We ran MACE-MPA-0 (machine-learned potential) on SrCaHf2O6 (I-42m, tetragonal) (remark: without LO-TO splitting) and found that its top optical phonon is 799 cm-1.

When Ti6Co5Ir (Immm) is calculated with MACE-MPA-0 (machine-learned potential) (remark: without LO-TO splitting), the top optical phonon is 296 cm-1.

When BeHg3STe3 (Pmm2) is calculated with PET-OMAD-S (machine-learned potential) (remark: without LO-TO splitting), the top optical phonon is 442 cm-1.

When Na2Al2As3 (P2_1/c, monoclinic) ((010) in-plane biaxial strain of -1.2%) is calculated with GGA-PBEsol (remark: without LO-TO splitting), the top optical phonon is 379 cm-1.

When Nb4ZnSnC2 (P-6m2, hexagonal) is calculated with PET-OMat-S (machine-learned potential) (remark: without LO-TO splitting), the top optical phonon is 622 cm-1.

When Nb2V3Fe (R-3m, rhombohedral) is calculated with SevenNet-0 (machine-learned potential) (remark: without LO-TO splitting), the top optical phonon is 276 cm-1.

When MgCdO2 (P4/nmm, tetragonal) is calculated with GGA-PBEsol (remark: without LO-TO splitting), the top optical phonon is 552 cm-1.

When Ta2IrAl5 (C2/m, monoclinic) is calculated with GGA-PBEsol (remark: without LO-TO splitting), the top optical phonon is 383 cm-1.

We ran EAM (force field) on TiPt2Al (P4/mmm, tetragonal) (remark: doubtful: it relaxed to a cell whose proportions differ from the given one's by over 8%; without LO-TO splitting) and found that its top optical phonon is 276 cm-1.

When C7H11NO4 (P2_1, monoclinic) is calculated with PET-OMAD-S+D3(BJ) (machine-learned potential) (remark: without LO-TO splitting), the top optical phonon is 3362 cm-1.

When Ti6Nb3FeIr2 (Cmmm, orthorhombic) is calculated with PET-OMat-S (machine-learned potential) (remark: without LO-TO splitting), the top optical phonon is 275 cm-1.

We ran GGA-PBEsol on SrMnTeO6 (P312, trigonal) (remark: without LO-TO splitting) and found that its top optical phonon is 672 cm-1.

When RbAlBiH (R3m, rhombohedral) is calculated with GGA-PBEsol (remark: without LO-TO splitting), the top optical phonon is 1531 cm-1.

When B3Al5As3P5 (R3m) is calculated with PET-MAD-S 1.6 (machine-learned potential) (remark: without LO-TO splitting), the top optical phonon is 702 cm-1.

When Al8As3Sb5 (R3m, rhombohedral) is calculated with MACE-MPA-0 (machine-learned potential) (remark: without LO-TO splitting), the top optical phonon is 332 cm-1.

We ran MACE-MPA-0 (machine-learned potential) on Ag2ZrSe3 (Cmc2_1, orthorhombic) (remark: without LO-TO splitting) and found that its top optical phonon is 254 cm-1.

When Cu5Hg2Al (I4/mmm, tetragonal) is calculated with GGA-PBEsol (remark: without LO-TO splitting), the top optical phonon is 299 cm-1.

When Mg2AlO4 (I4/mmm, tetragonal) is calculated with SevenNet-l3i5 (machine-learned potential) (remark: without LO-TO splitting), the top optical phonon is 785 cm-1.

We ran GGA-PBEsol on Pb2BO3Br (P321) (remark: without LO-TO splitting) and found that its top optical phonon is 1200 cm-1.

When ZrFeRhGa (F-43m, cubic) is calculated with MACE-MPA-0 (machine-learned potential) (remark: without LO-TO splitting), the top optical phonon is 199 cm-1.

We ran GGA-PBEsol on WPd (P4/nmm, tetragonal) (remark: without LO-TO splitting) and found that its top optical phonon is 192 cm-1.

When IrSbP (P21/c) is calculated with GGA-PBEsol (remark: without LO-TO splitting), the top optical phonon is 469 cm-1.

We ran MACE-MPA-0 (machine-learned potential) on NaO2I (C2/c) (remark: without LO-TO splitting) and found that its top optical phonon is 646 cm-1.

When Ni2Ru7 (Immm) is calculated with PET-OMat-S (machine-learned potential) (remark: without LO-TO splitting), the top optical phonon is 243 cm-1.